DFT results

Crystal; System; Method; Remark; Arrhenius activation energy of the reaction from the adsorbed state (250 °C) [eV]; Log10 of the rate constant of the reaction from the adsorbed state in s⁻¹ (250 °C); Log10 of the reverse rate constant in s⁻¹ (250 °C); Log10 of the reaction probability per collision (250 °C)
a-SiO2 with a surface OH coverage of 4.1 per nm²; reaction O-H* + MoOCl4 → O-MoOCl3* + HCl, 10 Pa gas pressure, 1.45 nm² cell; transition-state theory on optB88-vdW//r²SCAN+rVV10; "r2SCAN+rVV10 missed its lab check on sticking probabilities; one patch of a glass that a learned potential made; the slab has a lower form"; 0.41; 8.3; 11.5; -1.1